Compound; Space group; System; Method; Remark; Result
Nb3Se4; P6_3/m, hexagonal; Br substitutional on Se (6-fold site), 1 out of 24; SOGGA11; doubtful: it includes the strain energy of another functional's geometry; substitution energy E_sub 1.5 eV
(10-10)-oriented CoRh2 surface; P-3m1, trigonal; 9.1 Å thick; HSE; -; "average DOS within approximately ±0.2 eV of the Fermi level 0.545 states/eV per atom; spin polarization ratio near the Fermi energy -17.89 %; largest atomic spin magnetic moment 2.384 μ_B"